Calculated properties

r²SCAN+rVV10 gives orthorhombic NiCaGe in Pnma, #62 a computed band gap of 0.0 eV.

HSE06 gives Ag2BiSbO6 in R3 a computed band gap of 0.6 eV.